Computed values

Calculations on tetragonal Sr2TiRuO6 [P4/mmm, tetragonal] with DFT-LDA yield an average DOS within approximately ±0.2 eV of the Fermi level of 0.361 states/eV per atom.
With AM05, we obtain for rhombohedral LiHNb2O6 [R3, rhombohedral] a calculated lowest direct band-gap energy E_dir of 3.241 eV.
Calculations on trigonal In2NP [P3m1, trigonal] with DFT (PBEsol) yield a crystal density of 5.662 g/cc, a mean nearest-neighbour distance of 2.266 angstrom, a unit-cell edge length a of 3.818 angstrom, a length of lattice vector c of 6.378 angstrom and an average distance from the In site to its first coordination shell of 2.250 angstrom.
Calculations on orthorhombic AuSn8Sb [C222, orthorhombic] with AM05 yield an average DOS within approximately ±0.2 eV of the Fermi level of 0.474 states/eV per atom.